First-principles data

V_O with added Cl near the a-SiO₂/a-InGaZnO₄ interface, in the amorphous InGaZnO₄, 0.8 Å away from interface 1; r²SCAN (remark: one site in one model; shallow levels aren't counted); lowest-formation-energy charge state across the whole amorphous InGaZnO₄ band gap: 1 e
an O vacancy with added 2 Cl near the interface of amorphous Al2O3 on amorphous InGaZnO4, 0.6 Å into the amorphous Al2O3 from interface 1; TASK (remark: one site in one model; shallow levels aren't counted); lowest-formation-energy charge state across the whole amorphous InGaZnO₄ band gap: 0.00 e